Computed values

HSE06 hybrid DFT run on Au5 Cu3 Sn8 (P-3m1, #164), silicon-for-tin substitution (SiSn) (site 4 of 4), 1 in 24 finished: density of states N(E) averaged over approximately EF ± 0.4 eV = 0.301 states/eV per atom
DFT-LDA run on HfTa2MoC4 (I-4m2), neutral Hf vacancy, 32-atom cell, from the pure elements (remark: doubtful: it includes the strain energy of another functional's geometry) finished: defect formation energy = 5.7 eV
DFT (PBEsol) run on eta-UO3, phosphorus-for-oxygen substitution (PO) (site 1 of 3), 1 in 24 finished: total spin magnetic moment of the cell = 1 Bohr magnetons, largest local spin magnetic moment μ_spin = 0.165 Bohr magnetons
DFT (PBEsol) run on Co1 Ga1 Mn1 Nb1 (F-43m, #216), neutral missing cobalt atom (VCo), 32-atom cell (remark: doubtful: the average over energy may be far from the value at the Fermi level itself, and can even change the other way) finished: density of states N(E) averaged over approximately EF ± 0.4 eV = 1.091 states/eV per atom
MS-PBEl run on C1 Ga1 Mn1 Mo1 (P6_3mc, #186), neutral molybdenum antisite on the gallium site (MoGa), 32-atom cell finished: density of states N(E) averaged over approximately EF ± 0.4 eV = 0.527 states/eV per atom, spin polarisation in the vicinity of the Fermi level = -9.66 %, total spin magnetic moment of the cell = 17.65 Bohr magnetons, largest local spin magnetic moment μ_spin = 2.556 Bohr magnetons
HSE06 hybrid DFT run on Al1 Lu1 O3 (Imma, #74), cadmium-for-aluminum substitution (CdAl), 1 in 8 (remark: doubtful: it includes the strain energy of another functional's geometry) finished: substitution energy = 9.3 eV
r2SCAN meta-GGA run on Gd4 Sb3 (I-43d, #220) finished: density of states N(E) averaged over approximately EF ± 0.4 eV = 0.401 states/eV per atom, spin polarisation in the vicinity of the Fermi level = 42.64 %, largest local spin magnetic moment μ_spin = 7.058 Bohr magnetons
DFT (PBEsol) run on hcp Ru (P63/mmc), (10-11) surface, 4.1 Å film finished: E_surf = 3.2 J/m2